ZrPdGe (space group Pnma), (001) surface, 15.4 Å film by PET-OMat-S (machine-learned potential) -> surface energy 1.90 J/m²